Computed values

Crystal & Symmetry & Method & Remark & net magnetic moment μ [μ_B/atom] \\
\hline
NiTi2S4 & Fd-3m & PBEsol & - & 0.00 \\
U$_2$N$_2$S & No. 164 & r2SCAN & - & 0.00 \\
DyNi₄B₄ & P4₂/n & PBE & 4f moments left out & 0.00 \\
LiSbBr$_6$ & No. 148 & r2SCAN+rVV10 & - & 0.00 \\
Ba2Pd4GaSn & Pmm2 & r2SCAN & - & 0.00 \\
AgLi$_2$NaSe$_2$ & No. 72 & r2SCAN & - & 0.00 \\
Mn$_3$B$_{10}$ & No. 12 & r2SCAN & - & 0.00 \\
V3CoB2 & Amm2 & r2SCAN & - & 0.36 \\